Simulation summary

| Crystal | Symmetry | Case | Functional | Remark | Specific surface energy [J/m²] |
|---|---|---|---|---|---|
| Sc3Ru2NiSn3 | P-62m | (10-10) surface, 19.2 Å film | HSE | doubtful: it includes the strain energy of another functional's geometry | 1.7 |